Calculated properties

We ran DFT (r2SCAN) on CsYS₂O₈ (space group P-3m1) and found that its computed smallest direct gap is 5.995 eV.

When Al₂Ga₃BP₆ (space group Pmm2) is calculated with PET-MAD-S 1.6 (machine-learned potential), the elastic Debye temperature is 516.1 K.

When AlNbO₄ (aluminum niobium oxide) (space group F-43m) is calculated with r2SCAN+D3(BJ)-ATM, the formation energy is -2.95 eV/atom.

When Mg₂SiSe₄ (space group Fd-3m) (pressurized to 1.5 GPa) is calculated with DFT (LDA), the computed smallest direct gap is 0.186 eV.